DFT results

Formula & Symmetry & System & Functional & Result \\
\hline
monoclinic MnPS$_3$ & C2/m & Mn-site Sn (Sn$_{Mn}$), sublattice concentration 1/6 & DFT-LDA & net spin moment of the cell 5 μB; largest spin moment on one atom 4.118 μB \\
Sn2TeSe6 & C2/m & sheet, 2 layers & r²SCAN+D3(BJ) & electron affinity 5.10 eV \\
tetragonal AlPtRuTi (110) & P4mm & 11.1 Å thick & r2SCAN meta-GGA & density of states within about 0.2 eV of the Fermi level 0.360 states/eV per atom \\
tetragonal Rh$_2$ScSi & I4/mmm & neutral Sc on the Rh site (Sc$_{Rh}$), 32-site supercell & SCAN+rVV10 & density of states within about 0.4 eV of the Fermi level 0.359 states/eV per atom \\